Calculations on the [11-2]-oriented open step on the titanium-terminated (111) face of cubic titanium mononitride (Fm-3m) (unreconstructed, one layer high, from the vicinal (243) surface with terraces 8.9 Å wide, second lowest-energy edge termination in PBEsol at midway chemical potentials, whose least coordinated atom is Ti with 2 neighbours, stoichiometric, mean over the Ti atoms with 3 neighbours within 2.53 Å) with DFT (PBEsol) yield a displacement Δz from the ideal bulk site along the outward normal of the vicinal surface of -0.10 Å, an average bond length change relative to bulk of -3.8 % and a centroid of the occupied d-projected DOS with respect to EF of -2.50 eV. With r2SCAN meta-GGA, we obtain for an O atom (bonded to 3 Ga; 2.96 Å from the defect) at an O vacancy holding one H (charge -1; as H on metal; the missing O was bonded to 3 Ga; nearest metals Ga at 1.8 Å, Ga at 1.8 Å, Ga at 1.9 Å, Zn at 3.6 Å and Ga at 3.6 Å) in amorphous Ga-Zn oxide (Ga:Zn = 5:1) (remark: not checked against measurements; a learned potential made the glass; metals trap two of the electrons; without the cell's charged background, about 0.2 eV higher per unit of positive charge; with the core hole its sign may differ) an initial-state ΔBE(O 1s) vs. the O mean in the defect-free film of -0.17 eV and a change in the atom's initial-state O 1s binding energy on introducing the defect of -0.58 eV. With optB88-vdW on rev-vdW-DF2 geometries, we obtain for an ordered monolayer of the amine C18H39N (R-NH2 → RNH2*, R = octadecyl) on pristine (111) facet of Ir (remark: not checked against measurements; a thicker slab probably binds a little more strongly; a small difference, which magnifies errors) an energy change per molecule added on taking the packing density from 3.93 to 4.49 per nm² (negative if energy is released) of -2.1 eV and an energy change per molecule added on taking the packing density from 4.49 to 5.24 per nm² (negative if energy is released) of -1.7 eV. Calculations on the surface reaction SiFI2(a) → SiFI(a) + I(a) on the Si termination of HfSi(210) (unit cell axes b < c < a) with harmonic transition-state theory on optB88-vdW//rev-vdW-DF2 (remark: the same calculation in rev-vdW-DF2 missed its lab check on barriers) yield a log₁₀ of the forward rate constant kf (s⁻¹) at 200 °C of 11.8, a log₁₀ of the forward rate constant kf (s⁻¹) at 300 °C of 11.9, a log₁₀ of the forward rate constant kf (s⁻¹) at 400 °C of 12.0 and a log10 of the reverse reaction rate per site in s⁻¹ at unit coverages and 300 °C of 12.2. With r²SCAN+rVV10, we obtain for the reaction O-Al(NMe2)2* + NH3 → O-Al(NH2)(NMe2)* + HNMe2 (co-reactant's ligand exchange; following O-H* + Al(NMe2)3 → O-Al(NMe2)2* + HNMe2; the grafted Al is bonded to one O and one OH of the surface) on α-cristobalite SiO2(101) with a single-silanol surface concentration of 4.9 × 10¹⁴ cm⁻² (1.63 nm² cell) a zero-point energy correction to the reaction energy (separated reactants to separated products) of 0.11 eV. With optB88-vdW on rev-vdW-DF2 geometries, we obtain for an ordered monolayer of the alkyne C10H18 (R-C≡CH → RCC* + ½ H2, R = octyl) on adsorbate-free RuAl(110) (5.32 molecules per nm², 2 per cell) (remark: this kind of calculation missed its lab check; r2SCAN+rVV10's magnetism here may be an artefact; such changes were mostly too negative; noisy by about 0.05 eV) a coating-induced work function change of -1.26 eV. Calculations on Rh(CO) adsorbed on the mixed aluminum/rhodium-terminated (110) face of RhAl already covered with 4.9 AlCl species per square nanometer (1.01 nm² cell) with rev-vdW-DF2 (remark: this method missed its lab check on clean surfaces) yield a ΔEf [Rh(s), CH4(g), H2O(g), H2(g) reference] of -0.08 eV and an adsorption energy difference from the bare surface (positive if weaker) of -1.81 eV. With r²SCAN+rVV10, we obtain for the reaction O-SiH(NMe2)2* + H2O → O-SiH(NMe2)(OH)* + HNMe2 (co-reactant's ligand exchange; following O-H* + SiH(NMe2)3 → O-SiH(NMe2)2* + HNMe2; the grafted Si is bonded to one O of the surface) on hydroxylated monoclinic HfO2(-111), with 2.3 terminal OH and 2.3 bridging OH per nm² (1.31 nm² cell) a TS bond length of the new H-N bond of 1.34 Å, a TS bond length of the new Si-O bond of 2.89 Å, a TS bond length of the scissile O-H bond of 1.17 Å, a TS bond length of the scissile Si-N bond of 1.87 Å and a lower limit on νi of the TS imaginary mode of 606 cm^-1. Calculations on the reaction WH2Cp2(g) + 5 N2H4(g) → W(s) + 10 HCN(g) + 11 H2(g) with RPBE//rev-vdW-DF2 (remark: this method missed its lab check, putting depositions too far uphill) yield an electronic reaction energy ΔEr of 8.44 eV, a free energy of reaction, ΔGr, at 200 °C and a partial pressure of 1 bar for each gas of -4.62 eV, a free energy of reaction, ΔGr, at 300 °C and a partial pressure of 1 bar for each gas of -6.74 eV and a free energy of reaction, ΔGr, at 400 °C and a partial pressure of 1 bar for each gas of -8.90 eV. Calculations on N_O-Ti_Hf in zircon-type hafnium orthosilicate (charge 0, spin 1/2, about Cs symmetry, nucleus: O with 1 Si at 1.62 Å and 2 Hf at 2.11 to 2.26 Å, 2.84 Å from the atom with the most spin, mean of 2 alike) with DD-PBE0 on HSE06 geometries (remark: the sign means little, as η is near 1) yield an oxygen-17 quadrupole coupling constant (QCC) of -2.78 MHz. Calculations on the etch step *GaF + *NH + HF(g) + HF(g) → *GaF-F + *NH-H + HF(g) (HF splitting its H-F bond over GaF and NH, with a second HF as the proton's relay) on GaN(10-10), with one F on each top Ga and one H on each top N (0.99 nm² cell) with r²SCAN+rVV10 yield a zero-point vibrational energy (ZPVE) correction to the coadsorption energy of the two unreacted molecules of 0.16 eV and a zero-point energy correction to the reaction energy from separated reactants to separated products of 0.11 eV. With r²SCAN+rVV10, we obtain for the reaction WF6 → WF5* + F* (dissociative adsorption) on uncovered Nb(110) surface (1.23 nm² cell) (remark: a structure isn't fully relaxed; other bonds change too) a TS bond length of the W–F bond that is cleaved of 2.44 Å and a minimum possible magnitude of the imaginary frequency at the saddle point of 118 cm^-1.